How well do first-principles methods describe Sm2Ru2O7 (Fd-3m)?

### Lattice constant a
| source | value | notes |
|---|---|---|
| measured | 10.28 Å | pyrochlore |
| GGA-PBEsol | 10.19 Å | calculated |